formula & case & theory & remark & 0 K thermochemical threshold energy [eV] \\
\hline
gas-phase dissociative ionization e⁻ + InMe3(py) → InMe2(py) + CH3⁺ + 2 e⁻ & py: pyridine & ωB97M-V//ωB97X-D3(BJ) & not checked against measurements & 12.59 \\
gas-phase dissociative ionization e⁻ + ZrCp(NMe2)2 → ZrCp(NMe2)⁺ (rearranged) + NMe2 + 2 e⁻ & - & B2GP-PLYP-D3(BJ)//ωB97X-D3(BJ) & not checked against measurements & 9.11 \\
electron-induced dipolar dissociation of gaseous TaCl$_5$(PH$_3$) into Cl⁻ and TaCl$_4$(PH$_3$)⁺ & - & B2GP-PLYP-D3(BJ)//ωB97X-D3(BJ) & not checked against measurements & 6.94 \\
gas-phase dissociative ionization e⁻ + MoCl3(PMe3)2 → MoCl2(PMe3)2 + Cl⁺ + 2 e⁻ & - & r2SCAN-D4//ωB97X-D3(BJ) & not checked against measurements; a ground state's spin is unsure & 16.80 \\
reaction TiF(OH)$_3$(g) + e⁻ → TiF(OH)$_2$(g) + OH⁻(g) & - & B2GP-PLYP-D3(BJ)//ωB97X-D3(BJ) & not checked against measurements & 2.80 \\
gas-phase dissociative electron attachment e⁻ + BMe(NH3) → B(NH3) + CH3⁻ & - & B2GP-PLYP-D3(BJ)//ωB97X-D3(BJ) & not checked against measurements & 3.70 \\
gas-phase dissociative ionization e⁻ + 1-C6H12 → CH3CH2CH2CHCHCH2 + H⁺ + 2 e⁻ & parent molecule: 1-hexene & ωB97M-V//ωB97X-D3(BJ) & - & 17.02 \\
Si(GeH$_3$)Cl$_2$⁺ + Cl + 2e⁻ channel in electron ionization of gaseous Si(GeH$_3$)Cl$_3$ & - & ωB97M-V//ωB97X-D3(BJ) & not checked against measurements & 11.77 \\
the gas-phase dissociative ionization e⁻ + ZnCl(OSiH3) → ZnCl⁺ + SiH3O + 2 e⁻ & - & CCSD(T)//ωB97X-D3(BJ) & not checked against measurements & 13.48 \\
gas-phase dissociative ionization e⁻ + Ru(iPrCp) → Ru⁺ + iPrCp + 2 e⁻ & - & ωB97M-V//ωB97X-D3(BJ) & not checked against measurements; an atom's spin-orbit lowering may be too small & 10.18 \\
gas-phase dissociative electron attachment e⁻ + ZnEt2 → ZnEt⁻ + C2H5 & - & PBE0-D3(BJ)//ωB97X-D3(BJ) & not checked against measurements & 1.95 \\
gas-phase dissociative electron attachment e⁻ + MoCl4(NMe2) → MoCl3(NMe2)⁻ + Cl & - & PBE0-D3(BJ)//ωB97X-D3(BJ) & not checked against measurements & 0.26 \\